Relaxed structures from a DFT study of the As vacancy at the As core of the perfect 60° dislocation in GaAs (F-43m)

They can include metastable forms and reference structures, such as a clean host or a free molecule. Learned potentials proposed many of the starting structures, and made any amorphous part.

The defect in the dipole's cell (As287Ga288, net moment 1 μB), relaxed in r2SCAN:
575
Lattice="18.9511 -19.7375 -0.8986 22.6495 19.7375 0.508 0 0 16.0337" pbc="T T T"
As 24.826 -0.431 -0.21
As 23.02 -3.707 0.032
Ga 18.331 -2.891 0.024
Ga 25.325 -2.869 0.031
As 16.091 -3.748 0.106
As 20.641 -16.858 0.198
Ga 23.019 -16.022 0.193
As 23.184 -13.556 0.231
As 25.605 -10.274 0.237
Ga 20.928 -9.451 0.225
As 20.876 -6.99 0.173
As 27.96 -6.925 0.219
Ga 16.271 -6.183 0.227
Ga 23.183 -6.171 0.154
As 30.339 -3.438 0.197
Ga 16.121 -16.032 0.257
As 16.274 -13.577 0.317
Ga 25.548 -12.764 0.253
Ga 18.578 -12.739 0.258
As 18.624 -10.283 0.265
Ga 27.953 -9.447 0.283
Ga 30.301 -5.997 0.281
Ga 11.794 -2.611 0.326
Ga 14.07 -9.47 0.376
As 14.015 -7.049 0.379
As 11.785 -10.275 0.499
Ga 32.879 -2.739 0.493
Ga 9.546 -6.186 0.597
As 7.231 -6.958 0.698
As 9.616 -3.753 0.67
As 40.429 -0.436 0.653
As 33.504 -0.315 0.731
Ga 35.915 0.448 0.684
Ga 5.212 -2.843 0.826
As 36.459 2.873 0.829
Ga 8.362 0.328 0.886
As 5.849 -0.444 0.985
Ga 1.201 0.441 1.035
Ga 32.136 3.978 1.002
Ga 34.442 7.056 0.951
As 8.828 2.766 1.119
As 29.9 3.118 1.142
As 32.13 6.368 1.051
Ga 29.849 10.354 1.149
Ga 27.575 7.109 1.235
As 27.553 9.537 1.246
Ga 11.346 3.433 1.288
As 11.314 5.983 1.27
Ga 13.646 6.897 1.34
As 13.656 9.425 1.285
Ga 22.974 10.285 1.345
Ga 25.344 13.597 1.32
Ga 25.449 3.758 1.416
As 18.399 6.145 1.421
As 25.325 6.207 1.352
Ga 20.706 6.981 1.408
As 20.668 9.442 1.377
Ga 15.997 10.258 1.354
As 16.063 12.75 1.355
As 23.036 12.742 1.368
Ga 18.423 13.552 1.393
As 25.534 16.049 1.391
As 16.251 2.814 1.501
As 23.215 2.868 1.516
Ga 18.55 3.683 1.51
As 18.623 16.018 1.45
Ga 20.999 16.863 1.454
As 14.543 -0.568 1.718
Ga 16.739 0.392 1.735
As 21.369 -0.436 1.782
As 28.274 -0.355 1.785
Ga 23.624 0.427 1.752
As 19.525 -3.716 2.047
Ga 21.8 -2.878 2.007
As 26.608 -3.657 2.078
Ga 14.97 -2.953 2.147
Ga 28.952 -2.77 2.131
Ga 30.268 0.911 2.067
As 17.198 -16.88 2.248
Ga 19.534 -16.019 2.209
Ga 22.037 -12.731 2.236
As 22.092 -10.266 2.231
Ga 24.423 -9.452 2.231
As 17.422 -7.009 2.232
As 24.391 -6.976 2.174
Ga 19.701 -6.17 2.171
Ga 26.719 -6.139 2.199
As 19.707 -13.561 2.255
Ga 15.179 -12.721 2.335
As 29.119 -10.329 2.306
Ga 17.484 -9.454 2.273
As 31.478 -6.895 2.315
As 12.743 -3.792 2.315
As 15.199 -10.286 2.365
Ga 12.87 -6.211 2.378
Ga 10.637 -9.478 2.513
Ga 33.855 -6.127 2.455
As 34.016 -3.64 2.503
As 10.617 -7.071 2.566
Ga 36.454 -2.863 2.561
Ga 6.096 -6.179 2.725
Ga 8.506 -3.039 2.734
As 36.971 -0.43 2.677
Ga 39.355 0.423 2.664
As 6.202 -3.749 2.812
Ga 32.573 0.736 2.777
Ga 35.461 3.798 2.852
As 35.537 6.221 2.932
As 9.137 -0.683 3.009
As 2.329 -0.416 3.003
Ga 4.742 0.423 2.998
As 33.17 3.093 2.974
As 5.212 2.863 3.084
Ga 7.65 3.616 3.123
Ga 30.997 7.137 3.075
As 30.969 9.542 3.13
Ga 28.76 3.917 3.163
As 7.758 6.109 3.159
As 28.72 6.326 3.221
Ga 10.138 6.876 3.25
As 24.12 9.466 3.34
Ga 12.488 10.307 3.268
Ga 26.403 10.323 3.264
As 26.445 12.758 3.307
As 12.681 2.706 3.353
As 26.598 2.921 3.426
As 14.881 6.118 3.375
As 21.883 6.165 3.417
Ga 17.205 6.965 3.413
Ga 24.162 7.017 3.359
As 17.181 9.442 3.369
Ga 19.51 10.264 3.381
As 19.577 12.731 3.393
Ga 21.908 13.568 3.382
As 22.114 16.026 3.441
Ga 24.456 16.893 3.408
As 19.766 2.858 3.542
Ga 14.995 3.633 3.461
Ga 22.039 3.709 3.504
Ga 13.22 0.251 3.558
Ga 27.045 0.504 3.737
As 17.928 -0.447 3.788
As 24.825 -0.429 3.801
Ga 20.18 0.415 3.758
As 23.02 -3.705 4.041
Ga 18.358 -2.882 4.04
Ga 25.326 -2.868 4.04
As 16.13 -3.769 4.145
As 20.649 -16.86 4.199
Ga 23.028 -16.03 4.194
As 23.189 -13.561 4.235
As 25.607 -10.277 4.244
Ga 20.927 -9.449 4.233
As 20.877 -6.989 4.182
As 27.961 -6.926 4.227
Ga 16.278 -6.203 4.247
Ga 23.183 -6.169 4.162
As 30.339 -3.438 4.205
Ga 16.12 -16.03 4.263
As 16.273 -13.575 4.324
Ga 25.553 -12.768 4.258
Ga 18.577 -12.736 4.266
As 18.623 -10.28 4.273
Ga 27.955 -9.447 4.291
Ga 30.303 -5.997 4.289
Ga 14.064 -9.457 4.376
As 14.008 -7.031 4.372
Ga 11.68 -3.035 4.378
As 11.176 -0.663 4.386
As 11.78 -10.263 4.495
Ga 32.878 -2.739 4.501
Ga 9.477 -6.342 4.605
As 40.449 -0.435 4.647
As 7.167 -7.034 4.71
As 9.483 -3.959 4.708
As 33.501 -0.315 4.738
Ga 35.911 0.449 4.69
Ga 5.198 -2.85 4.844
As 36.458 2.873 4.835
As 5.76 -0.438 5.034
Ga 1.234 0.438 5.014
Ga 8.191 0.359 5.009
Ga 32.136 3.981 5.009
Ga 34.44 7.065 4.953
As 8.838 2.767 5.138
As 29.901 3.118 5.149
As 32.129 6.372 5.056
Ga 27.561 7.085 5.243
Ga 29.816 10.296 5.158
Ga 11.372 3.456 5.308
As 11.32 6.002 5.283
As 13.659 9.442 5.297
As 27.525 9.506 5.255
Ga 25.343 13.596 5.328
Ga 25.443 3.749 5.425
As 18.407 6.154 5.431
As 25.313 6.194 5.36
Ga 13.655 6.922 5.354
Ga 20.712 6.986 5.418
As 20.673 9.447 5.385
Ga 16.004 10.271 5.364
Ga 22.978 10.286 5.353
As 23.037 12.743 5.376
As 16.067 12.76 5.364
Ga 18.428 13.558 5.4
As 25.524 16.047 5.399
As 16.259 2.837 5.509
As 23.209 2.863 5.525
Ga 18.56 3.689 5.523
As 18.629 16.023 5.456
Ga 21.007 16.866 5.454
As 14.466 -0.532 5.671
Ga 16.696 0.393 5.738
As 21.373 -0.439 5.802
As 28.274 -0.355 5.795
Ga 23.626 0.425 5.767
Ga 21.806 -2.88 6.022
As 19.533 -3.716 6.064
As 26.61 -3.658 6.088
Ga 14.944 -2.932 6.114
Ga 28.954 -2.77 6.14
Ga 30.268 0.912 6.078
Ga 19.534 -16.022 6.21
Ga 22.037 -12.732 6.239
As 22.093 -10.267 6.236
Ga 24.424 -9.452 6.237
As 24.392 -6.975 6.181
Ga 19.704 -6.171 6.181
Ga 26.721 -6.141 6.209
As 17.198 -16.88 6.251
As 19.708 -13.563 6.259
Ga 15.178 -12.719 6.34
As 29.12 -10.324 6.318
Ga 17.484 -9.46 6.285
As 17.427 -7.016 6.25
As 31.478 -6.891 6.326
As 15.195 -10.283 6.367
Ga 12.875 -6.265 6.406
As 12.756 -3.855 6.385
Ga 10.637 -9.509 6.529
Ga 33.856 -6.124 6.465
As 34.018 -3.637 6.511
As 10.612 -7.11 6.582
Ga 36.456 -2.861 6.566
Ga 6.077 -6.2 6.74
As 36.974 -0.429 6.678
Ga 39.358 0.422 6.657
As 6.169 -3.769 6.832
Ga 8.472 -3.082 6.76
Ga 32.574 0.737 6.787
Ga 35.461 3.8 6.858
As 35.535 6.224 6.935
As 2.287 -0.414 7.022
Ga 4.67 0.436 7.032
As 33.171 3.094 6.98
As 9.07 -0.715 7.065
As 5.207 2.866 7.096
Ga 7.654 3.623 7.137
Ga 30.994 7.123 7.086
As 30.963 9.525 7.139
Ga 28.757 3.909 7.172
As 7.758 6.114 7.171
As 28.715 6.317 7.23
Ga 10.139 6.883 7.264
Ga 12.489 10.313 7.281
Ga 26.394 10.311 7.276
As 26.428 12.747 7.319
As 12.671 2.706 7.369
As 26.594 2.916 7.436
As 14.878 6.12 7.385
As 21.88 6.16 7.428
Ga 17.205 6.965 7.421
Ga 24.158 7.01 7.37
As 17.18 9.443 7.378
As 24.112 9.459 7.351
Ga 19.509 10.264 7.389
As 19.574 12.73 7.401
Ga 21.905 13.566 7.389
As 22.104 16.024 7.449
Ga 24.443 16.891 7.418
Ga 14.991 3.636 7.469
Ga 22.037 3.704 7.515
Ga 13.165 0.249 7.557
As 19.763 2.857 7.556
Ga 27.043 0.5 7.748
As 17.896 -0.445 7.792
As 24.824 -0.433 7.814
Ga 20.159 0.412 7.765
Ga 18.342 -2.88 8.044
Ga 25.329 -2.87 8.05
As 16.103 -3.749 8.133
As 23.025 -3.708 8.052
As 20.639 -16.859 8.205
Ga 23.016 -16.018 8.198
As 23.185 -13.553 8.242
Ga 20.928 -9.454 8.24
As 20.879 -6.993 8.191
As 27.962 -6.928 8.238
Ga 23.185 -6.173 8.171
As 30.341 -3.438 8.215
Ga 16.121 -16.032 8.27
As 16.271 -13.576 8.331
Ga 25.549 -12.761 8.266
Ga 18.579 -12.744 8.273
As 18.625 -10.289 8.281
As 25.606 -10.272 8.252
Ga 27.956 -9.451 8.306
Ga 16.268 -6.192 8.25
Ga 30.303 -5.999 8.301
Ga 14.069 -9.479 8.392
As 14.013 -7.058 8.395
Ga 11.647 -3.035 8.409
As 11.128 -0.667 8.429
As 11.783 -10.283 8.509
Ga 32.881 -2.738 8.51
Ga 9.471 -6.37 8.615
As 7.158 -7.049 8.721
As 9.466 -3.988 8.725
As 40.419 -0.436 8.654
As 33.507 -0.314 8.746
Ga 35.92 0.45 8.698
As 36.458 2.876 8.843
Ga 5.165 -2.858 8.859
Ga 8.125 0.335 9.043
Ga 1.184 0.444 9.021
Ga 32.136 3.974 9.018
Ga 34.442 7.049 8.964
As 5.7 -0.44 9.051
As 32.129 6.363 9.066
As 8.813 2.744 9.152
As 29.901 3.112 9.157
Ga 29.811 10.282 9.167
Ga 11.346 3.438 9.326
As 11.312 5.989 9.296
Ga 27.557 7.077 9.252
As 13.655 9.436 9.308
As 27.519 9.496 9.264
Ga 25.329 13.588 9.34
Ga 25.439 3.743 9.435
As 18.398 6.147 9.441
As 25.308 6.188 9.371
Ga 13.648 6.912 9.367
Ga 20.705 6.979 9.428
As 20.665 9.44 9.395
Ga 16 10.265 9.374
Ga 22.969 10.28 9.363
As 23.025 12.736 9.386
As 16.064 12.755 9.374
Ga 18.424 13.554 9.409
As 25.5 16.039 9.411
As 16.242 2.829 9.521
As 23.204 2.859 9.537
Ga 18.546 3.681 9.535
As 18.622 16.02 9.465
Ga 20.997 16.862 9.463
As 14.416 -0.532 9.7
As 21.354 -0.442 9.81
As 28.277 -0.358 9.802
Ga 16.663 0.383 9.753
Ga 23.613 0.42 9.775
Ga 21.801 -2.882 10.025
As 19.527 -3.719 10.064
As 26.611 -3.659 10.097
Ga 14.938 -2.927 10.122
Ga 28.955 -2.772 10.149
Ga 30.272 0.907 10.083
Ga 19.534 -16.024 10.223
As 22.093 -10.269 10.247
Ga 24.423 -9.453 10.247
As 17.425 -7.018 10.248
As 24.392 -6.977 10.19
Ga 19.702 -6.174 10.187
Ga 26.72 -6.14 10.217
As 17.198 -16.881 10.261
As 19.707 -13.566 10.27
Ga 22.036 -12.734 10.251
As 29.118 -10.341 10.332
Ga 17.484 -9.463 10.289
As 31.477 -6.9 10.337
Ga 15.179 -12.725 10.353
As 15.197 -10.29 10.384
Ga 12.87 -6.274 10.418
As 12.754 -3.861 10.39
Ga 10.638 -9.523 10.538
Ga 33.854 -6.13 10.475
As 34.017 -3.641 10.521
As 10.612 -7.127 10.59
Ga 36.454 -2.864 10.578
Ga 6.066 -6.212 10.748
As 36.973 -0.431 10.692
Ga 39.357 0.421 10.678
As 6.142 -3.783 10.84
Ga 8.445 -3.113 10.769
Ga 32.577 0.735 10.795
Ga 35.461 3.797 10.87
As 2.232 -0.414 11.022
Ga 4.588 0.454 11.018
As 33.17 3.093 10.992
As 35.536 6.221 10.951
As 8.925 -0.727 11.108
As 5.183 2.87 11.098
Ga 7.628 3.627 11.14
Ga 30.993 7.118 11.095
As 30.962 9.518 11.148
Ga 28.758 3.906 11.18
As 7.748 6.114 11.176
As 28.715 6.313 11.238
Ga 10.135 6.857 11.285
Ga 12.485 10.3 11.295
Ga 26.387 10.303 11.285
As 26.418 12.738 11.328
As 12.642 2.697 11.404
As 26.596 2.914 11.444
As 14.865 6.105 11.399
As 21.872 6.153 11.438
Ga 17.194 6.953 11.432
Ga 24.152 7.003 11.38
As 17.172 9.432 11.388
As 24.106 9.452 11.36
Ga 19.502 10.256 11.4
As 19.568 12.723 11.412
Ga 21.897 13.56 11.402
Ga 24.425 16.886 11.43
Ga 14.973 3.62 11.487
Ga 22.026 3.697 11.526
As 22.091 16.019 11.46
Ga 13.174 0.267 11.643
As 19.749 2.849 11.567
As 17.865 -0.456 11.809
As 24.826 -0.435 11.816
Ga 20.133 0.404 11.775
Ga 27.045 0.498 11.753
Ga 18.345 -2.885 12.046
As 16.117 -3.769 12.119
As 23.02 -3.709 12.058
Ga 25.326 -2.872 12.057
As 20.639 -16.86 12.221
Ga 23.016 -16.025 12.216
Ga 20.927 -9.453 12.249
As 20.877 -6.993 12.198
As 27.961 -6.927 12.245
Ga 23.183 -6.173 12.179
As 30.341 -3.439 12.223
Ga 16.122 -16.034 12.282
As 16.274 -13.579 12.342
As 23.184 -13.558 12.255
Ga 25.546 -12.764 12.276
Ga 18.578 -12.741 12.283
As 18.623 -10.286 12.29
As 25.605 -10.274 12.262
Ga 27.954 -9.449 12.31
Ga 16.272 -6.206 12.253
Ga 30.302 -5.998 12.308
Ga 14.067 -9.472 12.404
As 14.01 -7.049 12.411
Ga 11.634 -3.086 12.419
As 11.048 -0.718 12.362
As 11.781 -10.274 12.529
Ga 32.88 -2.739 12.519
Ga 9.471 -6.39 12.621
As 7.157 -7.055 12.726
As 9.453 -4.015 12.724
As 40.427 -0.438 12.676
Ga 35.917 0.448 12.709
As 33.505 -0.316 12.756
Ga 5.151 -2.862 12.869
As 36.459 2.873 12.853
As 5.579 -0.431 13.028
Ga 32.137 3.978 13.029
Ga 34.441 7.056 12.979
Ga 7.94 0.304 13.091
Ga 1.2 0.442 13.056
As 8.746 2.708 13.14
As 32.129 6.368 13.079
As 29.901 3.117 13.169
Ga 29.81 10.279 13.174
As 11.296 5.929 13.318
Ga 27.558 7.077 13.26
As 13.648 9.409 13.319
As 27.518 9.495 13.272
Ga 11.292 3.335 13.389
Ga 25.442 3.743 13.442
As 18.388 6.131 13.45
As 25.31 6.188 13.378
Ga 13.625 6.872 13.388
Ga 20.697 6.97 13.439
As 20.661 9.432 13.404
Ga 15.989 10.249 13.386
Ga 22.967 10.276 13.374
As 16.059 12.744 13.384
As 23.023 12.732 13.397
Ga 18.419 13.548 13.42
Ga 25.328 13.586 13.351
As 25.49 16.036 13.422
As 16.221 2.799 13.534
As 23.208 2.858 13.542
Ga 18.529 3.666 13.55
As 18.62 16.015 13.476
Ga 20.996 16.861 13.479
As 14.357 -0.56 13.775
As 21.366 -0.444 13.804
As 28.276 -0.356 13.81
Ga 16.615 0.356 13.778
Ga 23.621 0.42 13.776
Ga 21.797 -2.884 14.034
As 19.522 -3.719 14.074
As 26.609 -3.658 14.104
Ga 14.938 -2.953 14.083
Ga 30.27 0.91 14.093
Ga 19.534 -16.022 14.236
As 24.391 -6.977 14.199
Ga 19.701 -6.173 14.194
Ga 26.719 -6.14 14.224
Ga 28.953 -2.771 14.156
As 17.198 -16.881 14.273
As 19.707 -13.564 14.28
Ga 22.036 -12.733 14.26
As 22.092 -10.268 14.256
As 29.116 -10.331 14.334
Ga 17.484 -9.459 14.3
Ga 24.422 -9.453 14.256
As 17.424 -7.014 14.26
As 31.476 -6.897 14.342
Ga 15.18 -12.724 14.361
As 15.199 -10.29 14.391
Ga 12.864 -6.255 14.434
As 12.748 -3.841 14.418
Ga 33.853 -6.128 14.482
As 34.016 -3.641 14.529
Ga 10.636 -9.498 14.559
As 10.61 -7.096 14.614
Ga 36.453 -2.863 14.588
Ga 8.499 -2.986 14.732
As 36.972 -0.431 14.703
Ga 39.356 0.422 14.69
Ga 6.095 -6.177 14.752
As 6.204 -3.747 14.83
As 9.253 -0.666 14.845
Ga 32.575 0.735 14.804
Ga 35.462 3.796 14.878
As 33.171 3.092 15
As 35.538 6.22 14.959
As 2.268 -0.415 15.06
Ga 4.648 0.438 15.089
As 5.192 2.867 15.118
Ga 7.636 3.627 15.143
Ga 30.995 7.13 15.107
Ga 28.758 3.914 15.19
As 7.749 6.115 15.188
As 28.718 6.322 15.247
As 30.966 9.533 15.159
Ga 10.133 6.873 15.276
Ga 12.485 10.305 15.296
Ga 26.401 10.32 15.294
As 26.444 12.756 15.335
As 12.537 2.378 15.442
As 14.825 6.002 15.406
As 21.882 6.16 15.445
Ga 17.158 6.902 15.439
Ga 24.161 7.013 15.387
As 17.156 9.397 15.395
As 24.119 9.462 15.369
Ga 19.489 10.239 15.407
As 19.563 12.711 15.42
Ga 21.894 13.556 15.411
Ga 24.433 16.888 15.449
As 26.597 2.919 15.452
Ga 14.875 3.46 15.499
Ga 22.037 3.704 15.53
As 22.096 16.017 15.473
As 19.764 2.852 15.569
As 17.908 -0.455 15.792
Ga 12.93 -0.308 15.822
Ga 20.164 0.407 15.766
Ga 27.045 0.502 15.761
